Calculated properties

## tetragonal NbCu2AgSe4 (P-42m, no. 111), temp. 600 K
r2SCAN+rVV10 results
median mean free path Λ of thermal energy carriers: 51 nm
median v_g (heat carriers): 1.7 km/s
median τ of heat-carrying phonons: 28 ps

## monoclinic HgCu2GeTeS3 (Cm, no. 8)
r2SCAN + spin-orbit coupling results
remark: The undoped crystal's own electrons and holes change the coefficient by 10 μV/K or more up to 10¹⁸ per cm³ at 300 K, up to 10¹⁹ at 600 K and up to 10²⁰ at 900 K, and the second set's often at heavier doping and lower temperature too. Those values, of which some even have their sign reversed, hang on the gap, and on giving electrons and holes the same relaxation time. r2SCAN usually makes a gap too narrow. HSE06 gives these bands a gap of 0.80 eV
undoped electrical conductivity over relaxation time along the best-conducting direction at 300 K: 0.045 ×10¹⁸ per Ω m s
undoped electrical conductivity over relaxation time along the best-conducting direction at 600 K: 0.72 ×10¹⁸ per Ω m s
undoped electrical conductivity over relaxation time along the best-conducting direction at 900 K: 2.7 ×10¹⁸ per Ω m s
undoped electrical conductivity over relaxation time along the second principal axis at 300 K: 0.039 ×10¹⁸ per Ω m s
undoped electrical conductivity over relaxation time along the second principal axis at 600 K: 0.65 ×10¹⁸ per Ω m s
undoped electrical conductivity over relaxation time along the second principal axis at 900 K: 2.1 ×10¹⁸ per Ω m s